1. NiAl3 in I4/mmm: PBE mass density 4.066 g cm⁻³, ⟨dNN⟩ 2.713 Å, lattice constant a 3.837 Å, cell parameter along the c axis 7.746 Å, mean distance between the aluminum site and the 12 closest atoms 2.722 Å; vs lab value: NiAl3 (ε, Pnma): density 3.95 g/cm³
2. vacancy-ordered double perovskite Cs2PbCl6 in Fm-3m: PBE mass density 3.587 g cm⁻³, ⟨dNN⟩ 2.853 Å, lattice constant a 10.83 Å, mean distance between the lead site and the 6 closest atoms 2.574 Å; vs lab value: a = 10.44 Å (K2PtCl6 type (J1_1))
3. WNb3STe7 in Pm: r2SCAN+rVV10 mass density 7.486 g cm⁻³, ⟨dNN⟩ 2.722 Å, lattice constant a 6.503 Å, unit-cell parameter b 3.480 Å, cell parameter along the c axis 13.61 Å, cell angle beta (conventional cell) 91.65 deg
4. MgZn2O3 in P-3m1: PBEsol mass density 5.859 g cm⁻³, ⟨dNN⟩ 2.118 Å
5. Mg4SSeTe2 in Aem2: PBEsol mass density 3.382 g cm⁻³, ⟨dNN⟩ 2.556 Å, lattice constant a 8.680 Å, unit-cell parameter b 8.660 Å, cell parameter along the c axis 12.11 Å
6. zinc-blende gallium nitride, (001)-plane biaxial strain: +2.4%: PBEsol mass density 5.995 g cm⁻³, ⟨dNN⟩ 1.961 Å, shortest Ga–neighbor distance in the first coordination shell 1.961 Å, first-shell Ga bond distance (max.) 1.961 Å, strain perpendicular to the (001) plane -2.686 %; vs lab value: unstrained GaN (zinc blende, F-43m): density 6.02 g/cm³ (300 K, X-ray density)
7. Fe (iron) in Fm-3m: PBEsol mass density 9.383 g cm⁻³, ⟨dNN⟩ 2.409 Å, lattice constant a 3.407 Å, mean distance between the iron site and the 12 closest atoms 2.409 Å; vs lab value: a = 3.59 Å (fcc, metastable fcc phase); Fe (bc cubic, Im-3m): density 7.86 g/cm³ (293 K)
8. Ni-Cu-Al compound NiCuAl2 in Cm: PBE mass density 5.687 g cm⁻³, ⟨dNN⟩ 2.507 Å, lattice constant a 8.927 Å, unit-cell parameter b 2.908 Å, cell parameter along the c axis 4.185 Å, cell angle beta (conventional cell) 108.7 deg
9. Cu-Bi compound CuBi in R-3m: PBEsol mass density 10.75 g cm⁻³, ⟨dNN⟩ 2.762 Å, lattice constant a 3.888 Å, cell parameter along the c axis 9.651 Å, mean distance between the bismuth site and the 6 closest atoms 2.762 Å
10. cadmium tin magnesium selenide Cd3Sn2MgSe6 in P4mm: rVV10 mass density 5.190 g cm⁻³, ⟨dNN⟩ 2.794 Å, lattice constant a 5.298 Å, cell parameter along the c axis 12.23 Å, mean distance between the selenium site and the 4 closest atoms 2.803 Å
11. HfGeO4 (hafnium germanate) in P-4m2: PBEsol mass density 8.355 g cm⁻³, ⟨dNN⟩ 1.953 Å, lattice constant a 3.431 Å, cell parameter along the c axis 5.322 Å, mean distance between the germanium site and the 4 closest atoms 1.923 Å
12. wolframite-type iron tungstate, AFM, alternating (001) planes: PBE mass density 7.461 g cm⁻³, ⟨dNN⟩ 1.901 Å; vs lab value: FeWO4 (ferberite, P2/c): density 7.549 g/cm³ (X-ray)